A neutral tungsten vacancy (VW) (next to 8 Pt and 4 W) in orthorhombic WPt (Amm2) (36-atom cell) was studied in GGA-PBEsol, where its N(E) within ~0.4 eV of E$_{F}$ equals 0.690 states/eV per atom. Within GGA-PBEsol, a rhodium-on-niobium substitution (RhNb) (12-fold site) in tetragonal Nb$_{5}$Se$_{4}$ (I4/m) (1 in 15) is found to have a N(E) within ~0.4 eV of E$_{F}$ of 0.554 states/eV per atom. Pt substituting for Au (5-fold site) in BaAu2GaAl (Cmme) (1 in 12) was studied in HSE12s, where its N(E) within ~0.4 eV of E$_{F}$ equals 0.486 states/eV per atom. A palladium-on-aluminum substitution (PdAl) in B2 ruthenium monoaluminide (1 in 16) was studied in r²SCAN, where its N(E) within ~0.4 eV of E$_{F}$ equals 0.763 states/eV per atom. Within rVV10, PuCoAl (P-62m) (remark: doubtful) is found to have a N(E) within ~0.4 eV of E$_{F}$ of 2.040 states/eV per atom, a near-E$_{F}$ spin polarization of 65.57 % and a largest local spin magnetic moment μ$_{spin}$ of 4.838 μ_B. Within BEEF-vdW, ScPdAg (I4mm) is found to have a N(E) within ~0.4 eV of E$_{F}$ of 0.550 states/eV per atom. Within r²SCAN, monoclinic Ir$_{8}$Pt (C2/m) is found to have a N(E) within ~0.4 eV of E$_{F}$ of 0.957 states/eV per atom. trigonal Hf$_{4}$Se$_{7}$Te (P3m1) was studied in r2SCAN+D3(BJ), where its N(E) within ~0.4 eV of E$_{F}$ equals 0.162 states/eV per atom.